Calculated properties

* the reaction CH3OH* → CH3O* + H* on Mo(110) precovered with 1.7 C6H6 per nm², 1.75 nm² cell: r²SCAN+rVV10//rev-vdW-DF2 (remark: the same calculation in rev-vdW-DF2 missed its lab check on clean surfaces' barriers; any barrier to entering the layer is left out) E_TS relative to the gas-phase reactant -0.55 eV
* N2H4* → NH2NH* + H* on Ir(111) already carrying 2.9 × 10¹⁴ PF3/cm², 1.03 nm² cell: RPBE//rev-vdW-DF2 (remark: any barrier to entering the layer is left out) E_TS relative to the gas-phase reactant 0.08 eV
* AlH(CH3)2* → AlH(CH3)* + CH3* step on a mixed Al/Ir-terminated IrAl(110) slab carrying 9.8 co-adsorbed F per nm², 1.02 nm² cell: optB88-vdW//rev-vdW-DF2 (remark: the same calculation in rev-vdW-DF2 missed its lab check on clean surfaces' barriers; the layer has a lower arrangement that the search missed; the saddle has no imaginary mode on a rigid slab; the surface itself rearranges; the layer rearranges into a higher form than its reference, and a lower one may exist; the search may have missed a lower arrangement of the layer; may include a further rebuilding of the surface) E_TS relative to the gas-phase reactant -3.72 eV
* reaction Ni(acac)2* → Ni(acac)* + acac* on Al/Ni-terminated NiAl(110) precovered with 21.9 Ni per nm², 1.64 nm² cell, acac: acetylacetonate: r²SCAN+rVV10//rev-vdW-DF2 (remark: the same calculation in rev-vdW-DF2 missed its lab check on clean surfaces' barriers; may include the slab's own magnetism; only an estimate, as no saddle converged) E_TS relative to the gas-phase reactant -3.04 eV
* dissociation of adsorbed SiH3CH3 into adsorbed CH3 and SiH3 on Si-terminated TaSi2(10-12) with 15.7 preadsorbed F atoms per nm², 1.53 nm² cell: RPBE//rev-vdW-DF2 (remark: the layer has a lower arrangement that the search missed; the barrier may be too high, as the path starts above the reactants' lowest state; the surface itself rearranges; counts from the reactant's rearranged layer; the top may be too high, as its layer is in a higher form than the reactant's; the search may have missed a lower arrangement of the layer; may include a further rebuilding of the surface) E_TS relative to the gas-phase reactant 2.59 eV
* reaction NiCp(NO)* → Ni(Cp)* + NO* on Ni-terminated δ-Ni2Si(100) (axes b < a < c) precovered with 13.4 Si per nm², 1.05 nm² cell: r²SCAN+rVV10//rev-vdW-DF2 (remark: the same calculation in rev-vdW-DF2 missed its lab check on clean surfaces' barriers) E_TS relative to the gas-phase reactant -2.53 eV
* reaction Ru(hfac)2(CO)2* → Ru(hfac)2(CO)* + CO* on Ru(0001) precovered with 12.6 Si per nm², 1.59 nm² cell, hfac: hexafluoroacetylacetonate: rev-vdW-DF2 (remark: this method missed its lab check on clean surfaces' barriers; the layer has a lower arrangement that the search missed; the surface itself rearranges; the search may have missed a lower arrangement of the layer) E_TS relative to the gas-phase reactant -0.19 eV
* reaction chd* → cyclo[CH2CHCHCHCHCH]* + H* on Rh(111) precovered with 1.9 acac per nm², 1.57 nm² cell, acac: acetylacetonate, chd: 1,3-cyclohexadiene: r²SCAN+rVV10//rev-vdW-DF2 (remark: the same calculation in rev-vdW-DF2 missed its lab check on clean surfaces' barriers; any barrier to entering the layer is left out; the slab's lower magnetic state isn't used) E_TS relative to the gas-phase reactant -2.30 eV
* breakdown of Co(CH2CHCH2)(CO)3 already adsorbed on Co/Si-terminated CoSi2(110) into Co(CH2CHCH2)(CO)2* and CO*: RPBE//rev-vdW-DF2 (remark: DFT didn't follow the whole path) E_TS relative to the gas-phase reactant 0.67 eV
* Co(CH2CHCH2)(CO)3* → Co(CH2CHCH2)(CO)2* + CO* step on a mixed Co/Si-terminated CoSi(100) slab carrying 6.4 co-adsorbed Cl per nm², 1.56 nm² cell: RPBE//rev-vdW-DF2 (remark: the barrier may be too high, as the path starts above the reactants' lowest state; the saddle has no imaginary mode on a rigid slab; the surface itself rearranges; the layer rearranges into a higher form than its reference, and a lower one may exist) E_TS relative to the gas-phase reactant 3.26 eV
* bond-breaking step that turns adsorbed SiH2I2 into adsorbed SiH2I plus iodine adatom on Si/Ti-terminated Ti5Si3(0001): r²SCAN+rVV10//rev-vdW-DF2 (remark: the same calculation in rev-vdW-DF2 missed its lab check; run without spin, with rev-vdW-DF2's change with spin added; the program warned about an electronic state; it probably has a faster way to split) E_TS relative to the gas-phase reactant -2.89 eV
* Si3H8* → SiH3SiHSiH3* + H* on Si-terminated C54-TiSi2(111) with 5.9 I/nm² preadsorbed, 1.36 nm² cell: r²SCAN+rVV10//rev-vdW-DF2 (remark: the same calculation in rev-vdW-DF2 missed its lab check on clean surfaces' barriers; the layer has a lower arrangement that the search missed) E_TS relative to the gas-phase reactant 0.81 eV
* SiH3N(CH3)2(ads) → SiH2N(CH3)2(ads) + H(ads) on Si-terminated Mo3Si(110), N(CH3)2-precovered at 3.7 nm⁻², 1.35 nm² cell: rev-vdW-DF2 (remark: this method missed its lab check on clean surfaces' barriers; the layer rearranges into a higher form than its reference, and a lower one may exist; the search may have missed a lower arrangement of the layer; any barrier to entering the layer is left out) E_TS relative to the gas-phase reactant -1.11 eV
* the reaction SiH3N(C(CH3)(NCH(CH3)2))(CH(CH3)2)* → iPr-amd* + SiH3* on Ni/Si-terminated NiSi(010) (axes b < a < c), iPr-amd: N,N'-diisopropylacetamidinate: optB88-vdW//rev-vdW-DF2 (remark: the same calculation in rev-vdW-DF2 missed its lab check; the surface itself rearranges; the barrier may be too low, as DFT didn't follow the whole path) E_TS relative to the gas-phase reactant -1.23 eV
* reaction Ru(acac)2(CO)2* → Ru(acac)(CO)2* + acac* on Al-terminated RuAl(100) precovered with 4.3 C2H5 per nm², 1.61 nm² cell, acac: acetylacetonate: optB88-vdW//rev-vdW-DF2 (remark: the same calculation in rev-vdW-DF2 missed its lab check on clean surfaces' barriers; any barrier to entering the layer is left out; only an estimate, as no saddle converged) E_TS relative to the gas-phase reactant -1.40 eV
* SiH3N(CH3)2* → N(CH3)2* + SiH3* on Si-terminated NbSi2(10-12) with 7.8 CH3 nm⁻² preadsorbed, 1.53 nm² cell: RPBE//rev-vdW-DF2 (remark: the saddle has no imaginary mode on a rigid slab; the surface itself rearranges; the layer rearranges into a higher form than its reference, and a lower one may exist; may include a further rebuilding of the surface) E_TS relative to the gas-phase reactant 2.84 eV
* the reaction Mo((CH3)3CN)2(N(CH3)2)2* → Mo(CH3C(CH2)(CH3)N)((CH3)3CN)(N(CH3)2)2* + H* on Si-terminated tetragonal MoSi2(112) precovered with 19.4 Mo per nm², 1.65 nm² cell: rev-vdW-DF2 (remark: this method missed its lab check on clean surfaces' barriers) E_TS relative to the gas-phase reactant -5.48 eV
* the reaction SiH3N(CH3)2* → SiH2N(CH3)2* + H* on Si-terminated tetragonal WSi2(112) precovered with 8.0 Cl per nm², 1.24 nm² cell: optB88-vdW//rev-vdW-DF2 (remark: the same calculation in rev-vdW-DF2 missed its lab check on clean surfaces' barriers; the layer has a lower arrangement that the search missed; the surface itself rearranges; may include a further rebuilding of the surface) E_TS relative to the gas-phase reactant 1.08 eV
* reaction AlI3* → AlI2* + I* on Al-terminated θ-CuAl2(001) precovered with 2.2 acac per nm², 1.83 nm² cell, acac: acetylacetonate: rev-vdW-DF2 (remark: this method missed its lab check on clean surfaces' barriers; the layer has a lower arrangement that the search missed; the surface itself rearranges; the layer rearranges into a higher form than its reference, and a lower one may exist) E_TS relative to the gas-phase reactant -1.17 eV
* reaction SiH3N(CH3)2* → N(CH3)2* + SiH3* on Si-terminated IrSi(011) (axes b < a < c) precovered with 19.1 Ir per nm², 1.57 nm² cell: RPBE//rev-vdW-DF2 (remark: only an estimate, as no saddle converged; a reactant or product has no intact minimum; further bonds break past the saddle) E_TS relative to the gas-phase reactant -0.25 eV
* AlCl3* dissociation to AlCl2* and Cl* on the Al/Sc-terminated Al3Sc(111) surface at a preadsorbed Al coverage of 16.4 nm⁻², 1.16 nm² cell: r²SCAN+rVV10//rev-vdW-DF2 (remark: the same calculation in rev-vdW-DF2 missed its lab check on clean surfaces' barriers; the surface itself rearranges; further bonds break past the saddle) E_TS relative to the gas-phase reactant -1.19 eV, TS energy shift, covered minus clean surface, gas-referenced 0.54 eV